1. Si dangling bond backed by two O and one Si near the SiO<sub>2</sub>/Si(111) interface, 1.4 Å into the amorphous SiO2 from interface 1, total charge 0, reaction: Si• + HF → Si-F + H: RPBE (remark: one path at one site in one model; not checked against measurements) ΔE<sub>rxn</sub> (separated reactants → separated products) -0.27 eV
2. amorphous Ga-Zn oxide (Ga:Zn = 2:1), Ga atom (neighbours O at 1.87, 1.90, 1.92, 1.95 and 2.09 Å; nearest metal Ga at 2.94 Å; 2.3 Å from the defect) at interstitial H (charge +1; as a hydroxyl; nearest metals Ga at 2.3 Å, Zn at 2.5 Å, Zn at 2.5 Å, Ga at 2.9 Å and Ga at 3.1 Å): HSE06 ΔSCF on r2SCAN geometries (remark: not checked against measurements; a learned potential made the glass; without the cell's charged background, about 0.2 eV higher per unit of positive charge) Ga 2p core-level binding energy shift relative to the Ga average in the defect-free film 0.19 eV
3. NH<sub>3</sub>-promoted Si–C hydrolysis in water of Si(OH)<sub>2</sub>F-CH<sub>3</sub> (a cluster model of low-k organosilicate glass), 3 further explicit waters, etchant at 1 mol/L, associative path: ωB97M-V/SMD//B3LYP-D4 (remark: this method missed its lab check) ΔG of the reactant complex vs. separated reactants (25 °C) 16.7 kJ/mol, G<sub>rel</sub> of the Si–O bond-forming, H-transfer transition state TS1 (25 °C, zero at separated reactants) 50.5 kJ/mol, Gibbs energy of the addition intermediate at 25 °C measured from the isolated reactants 33.5 kJ/mol, ΔG of TS2 vs. separated reactants (Si–C cleavage + H transfer, 25 °C) 153.8 kJ/mol, ΔG of the product complex vs. separated reactants (25 °C) -75.6 kJ/mol
4. 4H-silicon carbide, Re<sub>C</sub>, 4H polytype, quasi-cubic (k) C site, charge +3, Re relaxed off the site, no free-carrier scattering, 1e20 defects/cm³: r2SCAN + T-matrix and Boltzmann transport (remark: this method missed its lab check on dopants that give free carriers) ⟨τ<sub>ph</sub>-def⁻¹⟩ at 2 THz (mass difference only) 4.5 ns⁻¹, ⟨τ<sub>ph</sub>-def⁻¹⟩ at 3 THz (mass difference only) 56 ns⁻¹, ⟨τ<sub>ph</sub>-def⁻¹⟩ at 4 THz (mass difference only) 740 ns⁻¹, ⟨τ<sub>ph</sub>-def⁻¹⟩ at 6 THz (mass difference only) 150 ns⁻¹, ⟨τ<sub>ph</sub>-def⁻¹⟩ at 8 THz (mass difference only) 63 ns⁻¹, ⟨τ<sub>ph</sub>-def⁻¹⟩ at 12 THz (mass difference only) 80 ns⁻¹
5. cubic Ni (nickel) (Fm-3m, cubic), freestanding 2.94-nm-thick (100)-oriented thin film, 17 atomic layers, 300 K, current along [011]: r2SCAN on rescaled PBEsol geometries (remark: not checked against measurements) ballistic Landauer conductance per unit width at μ − E<sub>F</sub> = -0.2 eV 55.0 G₀/nm, ballistic Landauer conductance per unit width at μ − E<sub>F</sub> = -0.1 eV 55.8 G₀/nm, ballistic Landauer conductance per unit width at μ − E<sub>F</sub> = +0.1 eV 62.1 G₀/nm, ballistic Landauer conductance per unit width at μ − E<sub>F</sub> = +0.2 eV 60.4 G₀/nm
6. hexagonal NbN (niobium nitride) (P-6m2, hexagonal), Be<sub>Nb</sub>: optB86b-vdW on r2SCAN geometries (remark: not checked against measurements) dissolution energy of Be with elemental bulk Be and Nb as reference states 3.41 eV
7. non-crystalline Hf<sub>2</sub>Si<sub>2</sub>O<sub>5</sub>N<sub>2</sub>, reaction Si-O + NH3 → Si-NH2 + H-O of one molecule with one Si-O bond, at one 1.59 Å bond picked as typical, with the attacked Si bonded to 4 O, and the leaving O to 1 Si and 1 Hf at an angle of 129° to the bond: transition-state theory on r2SCAN+rVV10 (remark: not checked against measurements; a learned potential made the glass; other bonds change too; the search is unsure in glasses with a metal; the highest of 2 saddles; includes the molecule's move from another atom, where it may react more easily; a higher saddle may lie on the way; no tunnelling or back reaction) log10 of the rate constant in s⁻¹ from the pre-reaction complex at 400 °C 1.9, log10 of the rate constant in s⁻¹ from the pre-reaction complex at 900 °C 6.9
8. non-crystalline AlOF, ligand transfer F* + Si(CH3)3(NMe2) → NMe2* + SiF(CH3)3, which hands NMe2 to a top Al atom (originally bonded to 4 F and 2 O), 1.39 nm² cell: ωB97M-V//r2SCAN+rVV10 (remark: not checked against measurements; one site of one small amorphous model; the starting site has a lower form) E<sub>ads</sub> of the reactant prior to reaction (more negative = stronger binding) -0.75 eV, overall reaction energy, separated reactants to separated products -0.40 eV, reaction energy to the adsorbed products, referenced to the separated reactants, excluding desorption -1.58 eV, desorption energy of the product molecule 1.19 eV
9. a-Ga-Zn-O (cation ratio Ga:Zn = 1:1), O atom (bonded to 3 Ga at 1.83 to 1.98 Å), defect-free, quenched sample 8: LAK on r2SCAN geometries (remark: such values missed their lab check; a learned potential made the glass) C_Q (e²qQ/h) of ¹⁷O 4.20 MHz
10. amorphous multicomponent oxide with In, Ga and Zn cations in a mole ratio of 3:2:1, In atom (bonded to 6 O; 3.83 Å from the defect) at interstitial H (charge -1; as H on metal; nearest metals Ga at 1.5 Å, In at 2.3 Å, Ga at 3.4 Å, Ga at 3.7 Å and Zn at 3.8 Å): LAK on r2SCAN geometries (remark: such values missed their lab check, which had only other elements; a learned potential made the glass; usually not the lowest form at this charge; includes a lasting rearrangement of the glass) indium-115 quadrupolar coupling C_Q 394 MHz
11. surface reaction CH<sub>3</sub>CH<sub>2</sub>OH_ads → CH<sub>3</sub>CH<sub>2</sub>O_ads + H_ads on Ru(0001) with 2.0 × 10¹⁴ cm⁻² of preadsorbed CH<sub>2</sub>CHCHCH<sub>2</sub>, 1.02 nm² cell: RPBE//rev-vdW-DF2 reverse activation barrier from the separately adsorbed products 1.17 eV
12. reaction AlH* → Al* + H* on Al/Cu-terminated η2-CuAl(001) (axes b < c < a): r2SCAN+rVV10//rev-vdW-DF2 (remark: the same calculation in rev-vdW-DF2 missed its lab check) barrier height from the adsorbed reactant to the transition state 0.78 eV
13. CH<sub>3</sub>CHCH<sub>2</sub>* dissociation to CH<sub>3</sub>CHCH* and H* on C54-phase TiSi<sub>2</sub>(131) with mixed Si/Ti termination (indexed with a < b < c): rev-vdW-DF2 stretched C-H bond length in the TS geometry (bond breaking) 1.58 angstrom, TS imaginary mode frequency with a frozen slab (absolute value) 846 1/cm, transition-state net Bader charge of the adsorbate -1.75 e, ZPVE correction to the forward barrier height -0.17 eV
14. O interstitial near the interfaces of a Hf<sub>0.5</sub>Zr<sub>0.5</sub>O<sub>2</sub>/SiO<sub>2</sub>/Si(001) gate stack, 1.9 Å into the amorphous Hf0.5Zr0.5O2 from interface 2, the first interface of SiO2 with Hf0.5Zr0.5O2, bonded to 2 Hf + 1 O at charge 0, bonded to 2 Hf + 1 Zr at charge -2: TASK (remark: one site in one model; one charge is only metastable; the same calculation in HSE06 missed its lab check) energy of the 0/-2 charge transition level above the valence-band maximum of silicon -1.92 eV
15. scission of surface-bound CHC(O)CCHCHC into surface-bound CCHCHCCO and CH on Pt(111): harmonic transition-state theory on rev-vdW-DF2 (remark: this method missed its lab check on barriers) 200 °C forward rate constant, log10(k/s⁻¹) 4.3, 300 °C forward rate constant, log10(k/s⁻¹) 5.9, 400 °C forward rate constant, log10(k/s⁻¹) 7.1, log10(k<sub>rev</sub>/s⁻¹) at 300 °C, per site at unit coverages -1.3
16. reaction MoH2Cp2* → MoH2(Cp)* + (Cp)* on Si-terminated tetragonal MoSi2(112) precovered with 4.8 CH3 per nm², 1.65 nm² cell: harmonic transition-state theory on r2SCAN+rVV10//rev-vdW-DF2 (remark: the same calculation in rev-vdW-DF2 missed its lab check on clean surfaces' barriers; the surface itself rearranges; the layer rearranges into a higher form than its reference, and a lower one may exist; DFT didn't follow the whole path; may be too fast, as any rise to the separated fragments isn't counted) 200 °C forward rate constant, log10(k/s⁻¹) -16.5, 300 °C forward rate constant, log10(k/s⁻¹) -11.4, 400 °C forward rate constant, log10(k/s⁻¹) -7.8, decadic logarithm of the reactive sticking coefficient at 300 °C in the absence of blocking by the layer -24.6